DFT results

Calculations on orthorhombic Cs₂H₂FBr₃ (space group Fmm2) (lattice fixed to that of Cs₂H₂FCl₃) with rSCAN yield a calculated energy band gap of 4.70 eV. With LDA, we obtain for Ba2V2Se2OF2 (space group I4/mmm) (remark: not the ground state; doubtful: it relaxed to a cell whose proportions differ from the given one's by over 8%) a calculated energy band gap of 0.00 eV. Calculations on tetragonal MgIrGa (space group I4mm) with HISS yield a calculated energy band gap of 0.00 eV. Calculations on monoclinic RbNaMgO₂ (space group C2/c) (under 5 GPa) with HSE12 yield a calculated energy band gap of 5.17 eV. Calculations on cubic CaTiZnGa (space group F4̄3m) with HSE06 yield a calculated energy band gap of 0.00 eV. With PBEsol, we obtain for AuAlS2 (space group R-3m) a calculated energy band gap of 1.43 eV. With HSE06+D3(BJ), we obtain for rhombohedral Lu₂PbBr₂ (space group R3̄m) (lattice fixed to that of Lu₂PbCl₂) a calculated energy band gap of 0.00 eV. Experiment gives AlAs (zincblende, F-43m) a band gap of 2.15 eV (298 K). Calculations on wurtzite aluminum arsenide with HSE06 yield a calculated energy band gap of 2.41 eV. Calculations on monoclinic Hf₂TiVN₂ (space group Pm) with rMS-RPBEl yield a calculated energy band gap of 0.00 eV. With HSE12s, we obtain for trigonal Pt₇Ni₂ (space group P3̄1m) ((112̄0) in-plane biaxial strain of +2.4%, no out-of-plane cell relaxation) a calculated energy band gap of 0.00 eV. With HSE06, we obtain for orthorhombic Co₂RhNi₃Mg₆ (space group Immm) (ε_biax = -1% in the (001) plane) a calculated energy band gap of 0.00 eV. Calculations on rhombohedral Cd₃Zn₂S₄Se (space group R3m) (under uniaxial strain of -0.5% in the [112̄0] direction) with HSE06 yield a calculated energy band gap of 1.71 eV.